First-principles data

DFT-PBEsol gives the Σ59 (7-13)[11-2] symmetric tilt grain boundary in fluorite NiSi2 (remark: not checked against measurements) a grain boundary energy of 1.069 J/m².
RPBE gives (20-21)/(20-21) symmetric tilt interface with common [1-210] axis between two grains of hcp Zr (remark: the same calculation in r2SCAN missed its lab check) a grain boundary energy of 0.347 J/m².
DFT-PBEsol gives the Σ3 (110) twist grain boundary in L12 Al3Sc (remark: not checked against measurements) a grain boundary energy of 1.039 J/m².
RPBE gives the BCC Mo asymmetric tilt GB (Σ3, GB planes (77-2)/(1 1 10), tilt axis [1-10]) (remark: the same calculation in r2SCAN missed its lab check) a grain boundary energy of 1.376 J/m².
DFT-r2SCAN predicts that the asymmetric (0 0 -1)/(0 2 -3) interface between FeB-type TiSi grains misoriented by 42° (remark: not checked against measurements) has a grain boundary energy of 1.57 J/m².
DFT-PBEsol gives the (201) twin boundary in the monoclinic phase of HfO2 (remark: not checked against measurements) a grain boundary energy of 1.522 J/m².
DFT-PBEsol gives (11-25)/(11-25) symmetric tilt interface with common [1-100] axis between two grains of hcp Os (remark: the same calculation in r2SCAN missed its lab check) a grain boundary energy of 2.788 J/m².
DFT-PBEsol gives the asymmetric (-5 -3 -2)/(1 -3 6) interface between MnP-type RhSi grains misoriented by 81° (remark: not checked against measurements) a grain boundary energy of 1.29 J/m².